Computed values

HfO2 (Pca21), Mg on Hf's site next to Ta on Hf's site
functional: r²SCAN
remark: some electrons of Mg_Hf–Ta_Hf(-7) may be the host's own; Mg_Hf–Ta_Hf(-7) may not be converged; some electrons of Ta_Hf(-5) may be the host's own; Ta_Hf(-5) may not be converged
complex binding energy for Mg_Hf^2- + Ta_Hf^5- → (Mg_Hf–Ta_Hf)^7- (positive means attraction): -1.33 eV